Computed values

With r²SCAN, we obtain for an interstitial O2 molecule in amorphous In-Zn oxide (In:Zn = 5:1) (charge 0, as a triplet O2 molecule, with O bonded to no metal, and O bonded to no metal) (remark: a learned potential made the glass) a d_O–O of 1.211 Å, a highest harmonic vibrational frequency of the defect atoms (host fixed) of 1522 cm^-1 and a mean Bader charge on those oxygen atoms of -0.08 e.
Calculations on an N atom (bonded to H and 2 C, and to Ti of the surface) of intact adsorbed HNMe2 on pristine TiN(100) (coverage 0.86 per nm²) with r2SCAN+rVV10 yield a r(N-H) of 1.02 Å, a r(N-C) of 1.47 Å, an adsorbate–surface N–Ti bond length of 2.34 Å and a height along the surface normal, measured from the adsorbate-free slab's topmost heavy atom of 2.3 Å.